Calculated properties

formula, case, theory, remark, log10 kf(200 °C) in s⁻¹, log10 kf(300 °C) in s⁻¹, log10 kf(400 °C) in s⁻¹, "log10 of the reverse rate coefficient in s⁻¹ per surface site at 300 °C, for unit coverages of the reacting species", decadic logarithm of the reactive sticking coefficient at 300 °C in the absence of blocking by the layer
the reaction SiH2Cl2* → SiHCl2* + H* on Si-terminated CoSi2(111) precovered with 1.3 iPr-amd per nm², "1.49 nm² cell, iPr-amd: N,N'-diisopropylacetamidinate", harmonic transition-state theory on rev-vdW-DF2, this method missed its lab check on clean surfaces' barriers, 4.8, 6.1, 7.0, -2.6, -6.7